Relaxed structures from a DFT study of interstitial H near the interface of SiO2 on Si(111)

They can include metastable forms and reference structures, such as a clean host or a free molecule. Learned potentials proposed many of the starting structures, and made any amorphous part.

A periodic cell (H7O85Si182, net moment 1 μB), relaxed in r2SCAN:
274
Lattice="11.5491 0 0 0 13.3358 0 -0.2515 0.7446 30.4363" pbc="T T T"
Si 9.546 3.625 0.538
Si 7.663 0.189 0.664
Si 11.449 0.279 0.696
Si 1.952 3.442 0.728
Si 0.033 6.912 0.718
Si 3.756 6.932 0.731
Si 1.855 10.277 0.709
Si 5.603 10.335 0.667
Si 9.581 10.254 0.658
Si 3.787 0.378 0.79
Si 5.677 3.602 0.8
Si 7.61 6.864 0.829
Si 7.586 9.173 1.341
Si 7.653 2.463 1.372
Si 11.456 2.507 1.431
Si 9.609 5.813 1.45
Si 1.857 12.516 1.439
Si 1.895 5.715 1.464
Si 11.492 9.143 1.478
Si 3.755 9.154 1.508
Si 5.696 12.525 1.479
Si 9.571 12.456 1.499
Si 5.663 5.817 1.572
Si 3.825 2.502 1.736
Si 7.624 9.167 3.743
Si 7.658 2.48 3.765
Si 11.48 2.5 3.806
Si 1.881 5.779 3.829
Si 9.593 5.812 3.811
Si 11.487 9.149 3.83
Si 1.859 12.502 3.808
Si 5.712 12.508 3.835
Si 9.571 12.479 3.843
Si 5.694 5.827 3.9
Si 3.785 9.159 3.852
Si 3.804 2.496 4.026
Si 1.836 1.372 4.645
Si 9.564 1.376 4.599
Si 7.653 4.705 4.582
Si 11.495 4.704 4.627
Si 1.861 8.02 4.598
Si 9.543 8.047 4.579
Si 5.721 8.064 4.62
Si 3.782 11.394 4.611
Si 7.633 11.371 4.594
Si 11.496 11.375 4.614
Si 5.756 1.376 4.656
Si 3.787 4.727 4.713
Si 7.658 4.718 6.944
Si 1.85 1.372 7.001
Si 5.747 1.378 7.001
Si 9.569 1.381 6.961
Si -0.049 4.714 6.975
Si 3.796 4.725 7.04
Si 1.873 8.036 6.954
Si 9.56 8.049 6.954
Si 5.729 8.062 6.976
Si -0.054 11.38 6.966
Si 3.798 11.396 6.967
Si 7.647 11.376 6.954
Si 9.569 3.605 7.739
Si -0.057 6.94 7.746
Si 1.873 10.265 7.723
Si 3.798 0.279 7.77
Si 7.658 0.255 7.764
Si 11.473 0.259 7.776
Si 1.861 3.601 7.774
Si 5.743 3.611 7.756
Si 7.642 6.936 7.762
Si 3.801 6.953 7.773
Si 5.721 10.283 7.756
Si 9.568 10.271 7.751
Si -0.075 0.262 10.134
Si 3.803 0.285 10.137
Si 7.654 0.263 10.115
Si 1.87 3.608 10.119
Si 5.756 3.618 10.103
Si 9.576 3.616 10.087
Si -0.038 6.945 10.107
Si 3.809 6.946 10.123
Si 7.646 6.944 10.131
Si 1.881 10.268 10.068
Si 5.73 10.285 10.11
Si 9.577 10.281 10.115
Si -0.068 2.498 10.881
Si 3.821 2.536 10.876
Si 7.671 2.489 10.883
Si 1.887 5.827 10.906
Si 5.719 5.823 10.928
Si 9.583 5.836 10.883
Si -0.038 9.172 10.877
Si 3.799 9.172 10.874
Si 7.652 9.177 10.904
Si 1.865 12.479 10.868
Si 5.729 12.497 10.918
Si 9.547 12.492 10.949
Si -0.061 2.503 13.225
Si 7.691 2.495 13.234
Si 3.838 2.569 13.221
Si 9.602 5.846 13.232
Si -0.024 9.181 13.229
Si 3.805 9.17 13.216
Si 1.859 12.47 13.214
Si 1.904 5.825 13.27
Si 5.721 5.817 13.298
Si 7.663 9.183 13.265
Si 5.727 12.499 13.281
Si 9.524 12.504 13.322
Si 1.912 1.395 13.832
Si 5.738 1.42 13.979
Si -0.034 4.72 14.022
Si 7.687 4.716 13.998
Si 1.897 8.052 14.016
Si 5.726 8.064 13.991
Si 9.605 8.074 14.005
Si -0.091 11.395 14.038
Si 3.788 11.377 14.019
Si 9.592 1.402 14.109
Si 3.796 4.745 14.199
Si 7.608 11.367 14.173
Si 1.95 1.376 16.116
Si 5.735 1.44 16.308
Si 7.715 4.729 16.337
Si 5.76 8.046 16.323
Si 9.643 8.059 16.35
Si -0.011 4.729 16.372
Si 1.931 8.047 16.366
Si 3.751 11.373 16.369
Si 11.402 11.391 16.396
Si 9.618 1.42 16.503
Si 7.55 11.341 16.597
Si 3.788 4.744 16.662
Si 7.708 6.96 16.973
Si 0.091 13.639 17.04
Si 3.824 13.62 17.021
Si 1.779 10.279 17.069
Si 7.607 13.654 17.13
Si 1.816 3.469 17.161
Si 5.815 3.639 17.18
Si 0.006 6.952 17.152
Si 9.63 3.686 17.253
Si 3.875 7.065 17.316
Si 5.547 10.171 17.295
Si 9.518 10.211 17.278
H 3.79 13.678 18.502
O 0.567 13.77 18.624
O 1.489 3.001 18.731
O 1.639 10.27 18.7
O 7.356 0.519 18.752
O 6.1 3.66 18.816
O 9.748 3.867 18.901
O 3.962 7.514 18.926
O 5.17 9.88 18.907
O 9.548 9.959 18.93
O 6.344 6.258 19.199
Si 1.162 1.632 19.539
Si 0.057 6.845 19.501
H 6.67 6.988 19.738
Si 6.397 4.795 19.922
H 1.061 5.846 19.937
Si 4.423 8.775 19.865
O 10.114 6.291 19.99
O 7.874 11.631 20.031
O 0.507 8.307 20.116
Si 1.532 9.578 20.144
Si 7.966 13.241 20.096
Si 9.495 4.786 20.222
O 9.505 13.689 20.242
O 2.499 1.122 20.285
Si 8.838 10.366 20.328
O 7.9 4.698 20.535
O 3.057 9.249 20.592
O 0.043 1.88 20.672
O 5.18 4.661 20.992
O 7.918 9.189 20.959
O 5.464 8.469 21.105
O 0.989 10.704 21.156
Si 10.534 0.875 21.368
O 9.929 10.736 21.447
O 7.175 13.795 21.358
O 4.747 1.432 21.526
O 10.241 4.23 21.535
Si 3.15 1.511 21.7
Si 6.672 9.12 22.002
Si 11.325 11.305 22.012
O 11.284 12.92 21.984
O 2.701 3.015 22.14
Si 6.006 0.872 22.352
O 9.791 1.793 22.488
Si 5.037 5.228 22.499
O 1.36 7.066 22.608
O 6.33 10.58 22.609
O 6.484 5.928 22.688
Si 10.383 3.279 22.827
O 3.814 6.259 22.782
O 2.645 13.822 22.859
H 0.646 7.572 23
O 5.542 12.95 23.225
O 6.589 1.99 23.347
O 0.351 3.034 23.252
O 7.076 8.281 23.34
Si 1.893 3.34 23.519
O -0.036 10.81 23.527
O 4.938 4.028 23.574
Si 2.413 6.351 23.61
Si 6.029 11.562 23.858
O 2.032 4.844 24.004
Si 6.957 6.795 23.959
O 9.711 3.991 24.097
Si 6.016 3.104 24.343
Si 2.306 0.738 24.433
O 8.367 6.249 24.564
O 2.428 2.335 24.676
O 0.789 13.638 24.723
O 4.811 11.032 24.772
O 7.31 11.803 24.836
H 9.886 13.122 24.829
O 7.27 3.931 24.891
Si 0.704 10.584 24.935
O 2.28 10.909 24.896
O 2.368 7.109 25.049
Si 8.659 4.715 25.057
O 5.761 6.598 25.051
O 0.599 9.019 25.277
O 3.346 13.248 25.352
O 5.236 2.485 25.605
Si 3.54 11.653 25.558
Si 11.114 13.076 25.621
O -0.007 11.55 26.018
Si 1.466 7.934 26.104
Si 7.503 12.024 26.436
O 9.159 4.679 26.596
Si 5.714 6.226 26.633
O 7.436 13.589 26.837
O 8.911 11.358 26.891
O 5.76 4.655 26.996
O 0.323 7.145 26.96
O 10.912 13.956 26.952
Si 5.137 3.16 27.073
O 7.046 6.954 27.148
O 3.735 11.403 27.148
O 2.476 8.59 27.188
O 6.337 11.268 27.228
O 4.361 6.772 27.29
O 3.634 3.259 27.613
O 8.507 2.425 27.739
O 10.958 3.147 27.808
O 10.6 9.393 27.751
O 1.556 1.723 27.904
Si 9.448 3.719 27.871
Si 7.35 1.357 28.02
Si -0.044 1.639 28.041
Si 3.767 8.073 28.02
O 4.908 9.211 28.01
Si 5.003 10.821 27.979
O 5.964 2.183 28.054
O 9.459 7.065 28.115
Si 10.89 7.814 28.069
Si 9.275 10.289 28.052
O 8.035 9.241 28.159
Si 7.95 7.629 28.268
Si 2.665 2.584 28.701
O 9.224 4.434 29.312
O 9.436 11.085 29.446
O 11.077 1.066 29.488
O 0.019 7.667 29.52
O 3.377 7.691 29.526
O 5.058 11.35 29.496
O 7.511 14.004 29.468
O 3.484 1.526 29.62
O 1.961 3.771 29.571
O 7.244 7.263 29.657
H 1.62 10.985 29.652
H 5.252 4.39 29.758

A periodic cell (H7O85Si182, charge +1), relaxed in r2SCAN:
274
Lattice="11.5491 0 0 0 13.3358 0 -0.2515 0.7446 30.4363" pbc="T T T"
Si 7.615 0.207 0.646
Si 9.536 3.629 0.552
Si 11.438 0.289 0.684
Si 1.948 3.458 0.738
Si 0.028 6.904 0.736
Si 3.75 6.937 0.746
Si 1.85 10.28 0.706
Si 5.609 10.342 0.671
Si 9.588 10.267 0.661
Si 3.777 0.395 0.773
Si 5.667 3.603 0.809
Si 7.609 6.857 0.834
Si 7.589 9.173 1.332
Si 7.641 2.469 1.385
Si 11.451 2.513 1.432
Si 1.847 12.524 1.424
Si 1.892 5.722 1.489
Si 9.603 5.811 1.472
Si 11.49 9.143 1.48
Si 3.753 9.164 1.505
Si 5.672 12.529 1.492
Si 9.543 12.477 1.471
Si 5.656 5.819 1.577
Si 3.814 2.505 1.745
Si 7.614 9.163 3.739
Si 7.642 2.475 3.778
Si 11.466 2.497 3.811
Si 9.581 5.807 3.83
Si 11.475 9.146 3.832
Si 1.845 12.502 3.801
Si 5.688 12.502 3.848
Si 9.547 12.483 3.826
Si 1.869 5.777 3.851
Si 5.682 5.823 3.908
Si 3.773 9.159 3.853
Si 3.788 2.491 4.035
Si 9.55 1.372 4.604
Si 7.638 4.699 4.593
Si 11.482 4.698 4.641
Si 1.848 8.021 4.603
Si 9.531 8.046 4.584
Si 5.709 8.063 4.62
Si 3.758 11.388 4.624
Si 7.617 11.366 4.593
Si 11.475 11.376 4.603
Si 1.82 1.366 4.65
Si 5.739 1.369 4.665
Si 3.775 4.722 4.724
Si 1.83 1.361 7.009
Si 5.725 1.364 7.011
Si 9.55 1.371 6.968
Si 7.638 4.707 6.955
Si 11.481 4.704 6.991
Si 1.853 8.03 6.96
Si 9.542 8.042 6.958
Si 5.71 8.056 6.979
Si 3.767 11.38 6.986
Si 7.627 11.364 6.96
Si 11.471 11.373 6.963
Si 3.778 4.715 7.05
Si 1.836 10.251 7.747
Si 7.639 0.242 7.769
Si 11.453 0.247 7.783
Si 3.775 0.266 7.78
Si 1.844 3.589 7.786
Si 5.723 3.596 7.763
Si 9.549 3.594 7.751
Si 3.78 6.945 7.773
Si 7.622 6.929 7.763
Si 11.473 6.934 7.75
Si 5.699 10.274 7.767
Si 9.549 10.261 7.76
Si 3.777 0.265 10.148
Si 1.849 3.592 10.133
Si 5.731 3.595 10.109
Si 9.551 3.599 10.101
Si -0.062 6.934 10.112
Si 3.781 6.933 10.121
Si 7.623 6.931 10.131
Si 1.832 10.243 10.104
Si 5.703 10.27 10.127
Si 9.553 10.265 10.129
Si 7.631 13.58 10.123
Si 11.451 13.581 10.142
Si 3.797 2.514 10.889
Si 7.645 2.467 10.891
Si 11.458 2.481 10.89
Si 1.861 5.816 10.91
Si 5.691 5.806 10.912
Si 9.562 5.827 10.881
Si -0.089 9.14 10.939
Si 3.766 9.155 10.883
Si 7.63 9.16 10.914
Si 1.837 12.459 10.883
Si 5.704 12.484 10.932
Si 9.525 12.476 10.96
Si -0.084 2.482 13.234
Si 3.813 2.539 13.236
Si 7.661 2.464 13.242
Si 9.581 5.828 13.229
Si 3.762 9.151 13.226
Si 1.831 12.443 13.229
Si 1.875 5.813 13.274
Si 5.685 5.793 13.274
Si -0.099 9.13 13.318
Si 7.635 9.162 13.278
Si 5.701 12.487 13.3
Si 9.502 12.486 13.335
Si 1.884 1.368 13.849
Si 7.662 4.7 13.944
Si 5.713 1.404 14.023
Si -0.058 4.7 14.025
Si 5.693 8.039 13.959
Si 3.765 11.355 14.031
Si 9.568 1.386 14.124
Si 1.862 8.031 14.054
Si 9.51 8.01 14.123
Si 11.428 11.369 14.06
Si 3.764 4.723 14.185
Si 7.585 11.35 14.177
Si 1.924 1.342 16.133
Si 7.69 4.667 16.262
Si 5.684 8.031 16.281
Si 5.709 1.415 16.367
Si -0.027 4.706 16.374
Si 1.873 8.035 16.411
Si 3.732 11.346 16.38
Si 11.38 11.366 16.419
Si 9.598 1.407 16.521
Si 9.476 7.94 16.523
Si 3.761 4.723 16.637
Si 7.535 11.327 16.6
Si 3.796 13.585 17.045
Si 1.762 10.271 17.105
Si 0.061 13.62 17.072
Si 1.8 3.445 17.163
Si 5.797 3.647 17.16
Si 9.608 3.68 17.25
Si 7.45 6.798 17.182
Si -0.044 6.919 17.18
Si 7.598 13.637 17.163
Si 3.835 7.038 17.309
Si 5.545 10.149 17.279
Si 9.49 10.167 17.265
H 3.758 13.615 18.525
O 1.495 2.992 18.743
O 1.64 10.308 18.743
O 0.535 13.771 18.658
O 7.392 0.487 18.798
O 6.158 3.903 18.767
O 6.97 6.521 18.787
O 9.725 3.925 18.894
O 4.112 7.434 18.928
O 5.249 9.839 18.914
O 9.544 9.952 18.957
Si 0.126 6.828 19.512
Si 1.186 1.621 19.551
Si 6.57 5.182 19.672
Si 4.492 8.728 19.846
H 1.13 5.826 19.939
O 10.18 6.329 20.048
O 0.564 8.293 20.126
Si 9.517 4.834 20.227
Si 1.585 9.563 20.162
O 7.927 11.658 20.167
Si 8.007 13.291 20.166
O 2.538 1.091 20.26
Si 8.956 10.459 20.343
O 9.542 13.737 20.323
H 7.971 8.35 20.43
O 7.924 4.897 20.515
O 3.117 9.196 20.552
O 0.118 1.883 20.733
O 5.303 5.394 20.672
O 7.963 9.157 20.979
O 5.515 8.493 21.142
O 1.066 10.647 21.234
Si 10.611 0.887 21.435
O 7.214 13.841 21.417
O 4.771 1.422 21.532
O 10.194 4.197 21.528
O 10.003 10.667 21.51
Si 3.169 1.475 21.687
O 11.337 12.885 21.977
O 2.709 2.971 22.119
Si 6.599 9.153 22.128
Si -0.141 11.281 22.073
Si 5.167 5.524 22.281
Si 6.029 0.917 22.392
O 9.95 1.794 22.609
O 1.369 6.882 22.615
O 6.4 10.67 22.565
O 6.612 6.145 22.663
O 3.919 6.459 22.751
O 2.66 13.774 22.832
Si 10.427 3.339 22.868
H 0.605 7.303 23.015
O 5.111 4.125 23.082
O 0.413 3.334 23.279
O 5.581 12.993 23.272
O 6.601 2.032 23.389
Si 1.986 3.373 23.521
O 7.082 8.418 23.476
Si 2.534 6.356 23.617
O -0.014 10.819 23.592
Si 6.073 11.604 23.879
O 2.405 4.815 24.043
Si 7.006 6.875 24.035
O 9.686 4.029 24.109
Si 5.987 3.296 24.158
Si 2.302 0.7 24.402
O 2.4 2.291 24.649
O 8.426 6.347 24.614
O 4.847 11.024 24.74
O 0.782 13.598 24.675
O 7.217 4.101 24.792
O 7.366 11.776 24.836
O 2.323 10.858 24.908
H 9.901 13.048 24.862
O 2.394 7.14 25.033
Si 0.741 10.571 24.993
Si 8.649 4.778 25.063
O 5.777 6.605 25.063
O 0.597 9.009 25.314
O 3.349 13.223 25.326
O 5.03 2.863 25.377
Si 3.574 11.635 25.55
Si 11.14 13.06 25.638
Si 1.488 7.926 26.118
O 0.067 11.558 26.079
Si 7.567 11.983 26.444
O 9.098 4.679 26.607
Si 5.738 6.261 26.663
O 7.53 13.547 26.829
Si 5.092 3.251 26.949
O 8.967 11.298 26.879
O 10.946 13.988 26.93
O 0.36 7.117 26.973
O 5.823 4.699 27.051
O 7.054 7.038 27.139
O 3.791 11.405 27.135
O 2.491 8.599 27.196
O 6.383 11.237 27.218
O 4.368 6.787 27.295
O 3.629 3.334 27.595
O 5.906 2.108 27.733
O 8.468 2.438 27.773
O 10.928 3.167 27.792
O 10.647 9.369 27.786
O 1.563 1.781 27.902
Si 9.416 3.727 27.887
Si 7.309 1.354 27.956
Si -0.036 1.674 28.034
Si 3.774 8.081 28.041
O 4.923 9.212 28.036
Si 5.046 10.819 27.987
O 9.476 7.051 28.093
Si 10.919 7.782 28.083
Si 9.33 10.275 28.084
O 8.083 9.245 28.24
Si 7.979 7.633 28.292
Si 2.68 2.64 28.694
O 9.211 4.446 29.324
O 7.346 0.729 29.439
O 9.484 11.117 29.448
O 11.079 1.089 29.474
O 0.025 7.613 29.539
O 3.373 7.688 29.538
O 5.095 11.368 29.492
O 3.508 1.579 29.607
O 1.97 3.815 29.576
H 1.612 10.979 29.649
O 7.267 7.223 29.664
H 5.249 4.368 29.763

A periodic cell (H7O85Si182, charge +1), relaxed in r2SCAN:
274
Lattice="11.5491 0 0 0 13.3358 0 -0.2515 0.7446 30.4363" pbc="T T T"
Si 7.609 0.195 0.638
Si 9.535 3.623 0.552
Si 11.432 0.282 0.681
Si 1.951 3.447 0.723
Si 0.025 6.894 0.717
Si 3.747 6.928 0.722
Si 1.848 10.27 0.705
Si 5.603 10.33 0.682
Si 9.583 10.256 0.659
Si 3.774 0.385 0.763
Si 5.667 3.593 0.799
Si 7.61 6.848 0.824
Si 7.586 9.161 1.334
Si 7.639 2.458 1.378
Si 11.453 2.506 1.427
Si 1.843 12.515 1.417
Si 1.89 5.713 1.471
Si 9.603 5.805 1.47
Si 3.747 9.148 1.507
Si 11.487 9.131 1.474
Si 5.668 12.52 1.492
Si 9.538 12.466 1.466
Si 5.653 5.811 1.56
Si 3.813 2.495 1.735
Si 7.613 9.152 3.74
Si 7.64 2.466 3.771
Si 11.466 2.489 3.806
Si 1.868 5.768 3.836
Si 9.58 5.799 3.826
Si 11.474 9.134 3.827
Si 1.843 12.492 3.795
Si 5.686 12.493 3.847
Si 9.544 12.473 3.821
Si 5.68 5.814 3.894
Si 3.769 9.145 3.854
Si 3.787 2.482 4.027
Si 1.819 1.357 4.645
Si 9.549 1.363 4.597
Si 7.635 4.691 4.584
Si 11.483 4.69 4.635
Si 1.845 8.008 4.603
Si 9.53 8.036 4.584
Si 5.707 8.051 4.618
Si 3.755 11.377 4.62
Si 7.614 11.357 4.592
Si 11.474 11.365 4.598
Si 5.737 1.361 4.662
Si 3.773 4.714 4.713
Si 7.636 4.699 6.947
Si 1.829 1.352 7.004
Si 5.723 1.356 7.007
Si 9.548 1.361 6.96
Si 3.777 4.707 7.041
Si 11.482 4.696 6.985
Si 1.851 8.017 6.961
Si 5.709 8.043 6.977
Si 9.542 8.032 6.959
Si 3.766 11.369 6.983
Si 7.627 11.354 6.959
Si 11.472 11.362 6.959
Si 9.548 3.585 7.742
Si 1.837 10.239 7.747
Si 7.638 0.235 7.766
Si 11.451 0.238 7.777
Si 3.774 0.256 7.777
Si 1.844 3.581 7.78
Si 5.721 3.589 7.755
Si 3.78 6.934 7.776
Si 7.622 6.918 7.764
Si 11.472 6.923 7.757
Si 5.698 10.262 7.763
Si 9.551 10.252 7.758
Si 3.776 0.253 10.145
Si 1.849 3.584 10.128
Si 5.727 3.589 10.1
Si 9.553 3.59 10.092
Si -0.062 6.923 10.121
Si 3.783 6.922 10.127
Si 7.625 6.923 10.135
Si 1.834 10.23 10.104
Si 5.704 10.254 10.122
Si 9.556 10.253 10.127
Si 7.63 13.566 10.122
Si 11.449 13.571 10.136
Si -0.09 2.472 10.882
Si 3.797 2.504 10.885
Si 7.643 2.463 10.88
Si 1.865 5.804 10.919
Si 5.697 5.795 10.919
Si 9.561 5.811 10.886
Si -0.086 9.131 10.948
Si 3.769 9.145 10.891
Si 7.633 9.153 10.917
Si 1.834 12.449 10.878
Si 5.704 12.468 10.927
Si 9.526 12.465 10.959
Si 7.663 2.431 13.234
Si -0.077 2.475 13.225
Si 3.812 2.53 13.232
Si 9.595 5.817 13.236
Si 3.772 9.136 13.236
Si 1.824 12.431 13.222
Si 1.882 5.805 13.285
Si 5.679 5.784 13.286
Si -0.092 9.117 13.328
Si 7.646 9.159 13.28
Si 5.704 12.459 13.292
Si 9.498 12.465 13.333
Si 1.885 1.356 13.845
Si 5.71 1.379 14.002
Si -0.049 4.686 14.035
Si 7.669 4.696 13.958
Si 5.714 8.03 13.974
Si 3.757 11.349 14.027
Si 9.579 1.372 14.106
Si 1.873 8.022 14.075
Si 9.515 7.998 14.129
Si 11.428 11.36 14.074
Si 3.773 4.707 14.204
Si 7.585 11.342 14.207
Si 1.909 1.361 16.128
Si 7.703 4.362 16.233
Si 5.695 1.356 16.332
Si 5.659 8.081 16.286
Si 0.008 4.727 16.384
Si 1.871 8.034 16.433
Si 3.686 11.367 16.368
Si 11.346 11.366 16.429
Si 9.57 1.407 16.491
Si 9.479 7.902 16.508
Si 7.527 11.312 16.636
Si 3.777 4.738 16.656
Si 3.761 13.591 17.048
Si 1.741 10.279 17.127
Si 0.062 13.633 17.084
Si 1.825 3.452 17.179
Si 5.763 3.561 17.218
Si -0.042 6.928 17.212
Si 7.593 13.631 17.191
Si 9.68 3.689 17.293
Si 3.86 7.06 17.349
Si 9.487 10.146 17.331
Si 5.486 10.201 17.292
Si 7.414 7.416 17.666
O 6.912 6.081 18.505
H 3.743 13.64 18.527
O 0.525 0.464 18.66
O 1.522 2.997 18.749
H 7.483 8.468 18.707
O 7.415 0.55 18.807
O 6.097 3.648 18.834
O 1.63 10.303 18.755
O 9.765 3.886 18.923
O 4.181 7.437 18.944
O 5.135 9.905 18.896
O 9.613 9.945 18.974
Si 0.108 6.835 19.548
Si 1.183 1.638 19.575
Si 6.542 4.985 19.657
Si 4.508 8.752 19.884
H 1.123 5.837 19.952
O 10.166 6.298 20.035
O 7.987 11.662 20.018
O 0.541 8.301 20.145
Si 1.577 9.563 20.186
Si 8.023 13.268 20.16
O 2.52 1.083 20.284
Si 9.513 4.813 20.251
Si 8.92 10.39 20.375
O 9.53 13.791 20.357
O 7.912 4.806 20.49
O 3.095 9.153 20.555
O 0.101 1.933 20.726
O 5.302 5.305 20.651
O 5.538 8.527 21.128
O 8.004 9.256 21.067
O 1.1 10.667 21.251
O 10.039 10.78 21.447
O 7.183 13.728 21.42
Si 10.619 0.916 21.453
O 4.768 1.381 21.53
O 10.182 4.21 21.565
Si 3.171 1.458 21.71
O -0.145 12.94 21.963
O 2.725 2.96 22.135
Si 6.717 9.19 22.056
Si -0.127 11.328 22.051
Si 5.176 5.501 22.265
Si 6.025 0.871 22.397
O 9.978 1.81 22.648
O 6.616 6.12 22.639
O 1.36 6.831 22.592
O 6.318 10.665 22.588
O 3.916 6.437 22.706
Si 10.444 3.356 22.904
O 2.658 13.772 22.862
H 0.598 7.257 22.991
O 5.11 4.112 23.085
O 6.623 2.028 23.334
O 0.437 3.374 23.278
O 5.557 13.005 23.339
Si 2.007 3.382 23.536
O 7.081 8.422 23.451
Si 2.545 6.351 23.595
O -0.014 10.867 23.578
Si 6.04 11.581 23.892
Si 7.003 6.898 23.992
Si 6.003 3.27 24.136
O 2.443 4.818 24.064
O 9.717 4.043 24.152
Si 2.289 0.708 24.429
O 8.407 6.342 24.607
O 2.395 2.299 24.67
O 0.762 13.623 24.691
O 7.231 4.067 24.782
O 4.826 11.034 24.799
O 7.343 11.755 24.849
O 2.301 10.878 24.934
H 9.876 13.069 24.857
O 5.776 6.606 25.032
O 2.388 7.168 24.993
Si 0.719 10.592 24.982
Si 8.638 4.785 25.067
O 0.578 9.027 25.296
O 5.054 2.813 25.357
O 3.321 13.238 25.373
Si 3.551 11.649 25.585
Si 11.112 13.07 25.635
Si 1.481 7.944 26.086
O 0.033 11.567 26.073
Si 7.548 11.985 26.444
O 9.068 4.681 26.621
Si 5.725 6.259 26.623
O 7.527 13.554 26.821
Si 5.089 3.235 26.92
O 0.358 7.127 26.949
O 8.95 11.304 26.888
O 10.916 13.992 26.935
O 5.794 4.695 27.012
O 7.037 7.023 27.135
O 2.484 8.604 27.175
O 3.763 11.417 27.174
O 4.359 6.79 27.267
O 6.371 11.264 27.255
O 3.623 3.305 27.567
O 5.908 2.119 27.739
O 8.473 2.431 27.805
O 10.924 3.175 27.797
O 10.638 9.371 27.782
O 1.548 1.769 27.903
Si 9.408 3.73 27.889
Si 7.305 1.351 27.953
Si -0.053 1.675 28.031
Si 3.768 8.083 28.015
O 4.916 9.213 28.028
Si 5.029 10.823 27.997
O 9.472 7.049 28.07
Si 10.913 7.782 28.059
Si 9.316 10.271 28.076
O 8.072 9.236 28.231
Si 7.972 7.624 28.272
Si 2.679 2.625 28.676
O 9.211 4.453 29.33
O 7.33 14.049 29.437
O 11.067 1.091 29.476
O 0.014 7.604 29.522
O 3.368 7.686 29.517
O 9.474 11.101 29.451
O 5.074 11.351 29.513
O 3.504 1.566 29.599
O 1.98 3.805 29.565
H 1.613 10.966 29.649
O 7.278 7.215 29.657
H 5.249 4.355 29.754
